Calculated properties

We ran MPB, on r²SCAN with the gap of HSE06 on silicon ditelluride (I-42d, #122) and found that its minimum center-to-center spacing of two waveguides at a wavelength of 1310 nm is 982 nm.
We ran MPB, on r²SCAN with the gap of HSE06 on CaBe2N2 (I4/mcm) and found that its minimum center-to-center spacing of two waveguides at a wavelength of 1310 nm is 1847 nm.